DFT results

Formula	Symmetry	Method	Result
C₃H₄N₆O	P2₁/c, monoclinic	r2SCAN+rVV10	average electron effective mass 5.00 m_0
Be₂LiRbCl₆	R3̄, rhombohedral	r2SCAN+rVV10	energy above the hull (EAH) 75 meV atom⁻¹; cohesive energy 3.68 eV/atom; ρ_calc 2.10 g cm⁻³
Lu₂BaS₄	Pnma, orthorhombic	r²SCAN	formation energy from the elements -2.43 eV/atom
CeSbTe	P4/nmm, tetragonal	r2SCAN+rVV10	Bader partial charge averaged over Ce sites 1.60 e; Bader partial charge averaged over Sb sites -0.52 e; Bader partial charge averaged over Te sites -1.08 e